Computed values

1. niobium(V) oxytriiodide (space group C2, no. 5): r2SCAN+rVV10, at 0 K, by one route P_s 16.4 μC/cm²
2. HKO3Te (space group P2_1, no. 4): r2SCAN, at 0 K, by one route P_s 48.5 μC/cm²